Computed values

formula  symmetry  theory  remark  result
InAu2Ag  P4/mmm, #123  HSE06  -  density of states within about 0.4 eV of the Fermi level 0.244 states/eV per atom; highest zone-centre vibration of the computed cell 147.7 cm⁻¹
InSc2Li  Cmcm, #63  PBEsol  -  density of states within about 0.2 eV of the Fermi level 1.010 states/eV per atom; shear modulus (Hill average) 32.43 GPa; Young's modulus (Hill average) 81.84 GPa; Poisson's ratio (Hill average) 0.262; longitudinal speed of sound in a polycrystal 4.892 km/s; transverse speed of sound in a polycrystal 2.779 km/s
CuAlCl4  C2  r²SCAN  -  density 2.585 g/cm³; mean distance to the nearest neighbour 2.183 Å; mean distance from Al to its 4 nearest neighbours 2.155 Å
ZnSc2Mg  Fm-3m, #225  PBEsol  doubtful: two programs disagree under PBEsol  resistivity at 300 K 47.6 μΩ cm